Simulation summary

tetragonal tungsten silicide [I4/mmm, tetragonal], at a (001) biaxial strain of +1%
functional: DFT-PBE
density of states within about 0.4 eV of the Fermi level: 0.137 states/eV per atom

Li2Fe2PAs [Cmm2], neutral Fe-on-P antisite, under +1% of biaxial strain in the (110) plane, 24-atom cell
functional: DFT-PBEsol
density of states within about 0.4 eV of the Fermi level: 0.602 states/eV per atom
spin polarisation near the Fermi level: -25.80 %
net spin moment of the cell: 8.542 μB
largest spin moment on one atom: 2.600 μB

WGeSi [C2/m], neutral Si-on-Ge antisite, 36-atom cell
functional: DFT-r2SCAN
density of states within about 0.4 eV of the Fermi level: 0.152 states/eV per atom

Ta2NbWC4 [P3m1, trigonal], substitutional bismuth impurity at the tantalum site (Bi_Ta) (site 2 of 2), 1-in-8 replacement
functional: SCAN
density of states within about 0.4 eV of the Fermi level: 0.252 states/eV per atom

ordered Zr2Ga0.5Al0.5C [P-6m2, hexagonal], neutral vacancy on the gallium sublattice (V_Ga), 32-atom simulation cell
functional: DFT-PBE
density of states within about 0.4 eV of the Fermi level: 0.456 states/eV per atom

GaSn [I-4m2], Al substituting for Sn, 1 in 16
functional: DFT-PBE
density of states within about 0.4 eV of the Fermi level: 0.534 states/eV per atom

Bi2O2Te [Fmmm]
functional: PBE+D3
density of states within about 0.4 eV of the Fermi level: 0.067 states/eV per atom
highest zone-centre vibration of the computed cell: 439.0 cm⁻¹

PdIn [P4/mmm, tetragonal], substitutional mercury impurity at the indium site (Hg_In), biaxial ε_∥ = +1% on (001), 6.25% Hg
functional: DFT-PBEsol
remark: doubtful
density of states within about 0.4 eV of the Fermi level: 0.387 states/eV per atom

Si6Ge5Sn [P3m1, trigonal], substitutional cobalt impurity at the silicon site (Co_Si) (site 3 of 6), 1-in-18 replacement
functional: DFT-PBE
density of states within about 0.4 eV of the Fermi level: 0.168 states/eV per atom

TiIrO4 [Cmmm, orthorhombic]
functional: DFT-r2SCAN
density of states within about 0.4 eV of the Fermi level: 0.363 states/eV per atom

AlCu [R-3m], Ga substituting for Al, 1 in 16
functional: DFT-PBE
density of states within about 0.4 eV of the Fermi level: 0.310 states/eV per atom

ZrTiSi2 [Pmn21], neutral Zr vacancy, 32-atom cell
functional: DFT-PBEsol
density of states within about 0.4 eV of the Fermi level: 0.469 states/eV per atom

AlB2-type hafnium diboride [P6/mmm, hexagonal], substitutional lead impurity at the hafnium site (Pb_Hf), Pb doping level: 12.5%
functional: DFT (LDA)
density of states within about 0.4 eV of the Fermi level: 0.135 states/eV per atom

hcp elemental thallium, at a (0001) biaxial strain of -1%
functional: DFT-PBE
density of states within about 0.4 eV of the Fermi level: 0.464 states/eV per atom

Ti3VAl2C2 [P3m1, trigonal], substitutional manganese impurity at the titanium site (Mn_Ti) (site 3 of 3), 1-in-12 replacement
functional: DFT-PBEsol
density of states within about 0.4 eV of the Fermi level: 0.477 states/eV per atom
spin polarisation near the Fermi level: -0.59 %
net spin moment of the cell: 0.990 μB
largest spin moment on one atom: 0.985 μB

CuPt-ordered GaAs0.5Sb0.5 [R3m, rhombohedral], substitutional selenium impurity at the arsenic site (Se_As), 1-in-7 replacement
functional: SCAN
density of states within about 0.4 eV of the Fermi level: 0.113 states/eV per atom

orthorhombic TiNiSi [Pnma]
functional: DFT-PBEsol
density of states within about 0.4 eV of the Fermi level: 0.529 states/eV per atom

NiS (nickel sulphide) [P-3m1, trigonal], substitutional selenium impurity at the sulfur site (Se_S), 1-in-18 replacement
functional: DFT-r2SCAN
density of states within about 0.4 eV of the Fermi level: 0.713 states/eV per atom

TaWN2 [Pmm2], Sb substituting for Ta, 1 in 8
functional: DFT-PBEsol
density of states within about 0.4 eV of the Fermi level: 0.331 states/eV per atom

A15 Nb3Ga [Pm-3n], Al substituting for Ga, 25% Al
functional: DFT (LDA)
density of states within about 0.4 eV of the Fermi level: 1.287 states/eV per atom

RuNiSi4 [P4/mmm, tetragonal], substitutional palladium impurity at the ruthenium site (Pd_Ru), 1-in-4 replacement
functional: vdW-DF-cx
density of states within about 0.4 eV of the Fermi level: 0.282 states/eV per atom

ordered Hf0.75Ti0.25N [Pm-3m, cubic]
functional: DFT (LDA)
density of states within about 0.4 eV of the Fermi level: 0.361 states/eV per atom
shear modulus (Hill average): 185.2 GPa
Young's modulus (Hill average): 461.3 GPa
energy of mixing from TiN and HfN in the Fm-3m structure: 25.52 meV/atom
Poisson's ratio (Hill average): 0.246
longitudinal speed of sound in a polycrystal: 6.662 km/s

Ga4AsBi3 [Amm2, orthorhombic], substitutional selenium impurity at the arsenic site (Se_As), 1-in-4 replacement
functional: DFT-r2SCAN
density of states within about 0.4 eV of the Fermi level: 0.133 states/eV per atom

Sn (elemental tin) [P6_3/mmc, hexagonal], neutral tin self-interstitial (Sn_i), 32-atom simulation cell
functional: DFT-PBEsol
density of states within about 0.4 eV of the Fermi level: 0.214 states/eV per atom